Computed values

Compound; Space group; System; Functional; Remark; Result
monoclinic Pb7S3Se3Te; Cm; neutral antisite tellurium on the lead sublattice (site 3 of 7), pure-element reservoirs, 42-atom supercell; r²SCAN+SOC; doubtful: it includes the strain energy of another functional's geometry; defect formation enthalpy ΔH_f 2.0 eV
trigonal TaNb4VC3; P3m1; nitrogen substitutional on carbon (next to 3 Nb and 3 V), 1 of 12 replaced; r²SCAN+rVV10; -; energy of substitution -1.4 eV